Calculated properties

DFT-PBEsol run on Pd at the Σ7 (0001) twist grain boundary in hcp Ru, one solute atom per 1.33 nm² (remark: the same calculation in r2SCAN missed its lab check) finished: E_seg at the most favorable segregation site, relative to a substitutional site in bulk Ru (negative if bound) = -0.41 eV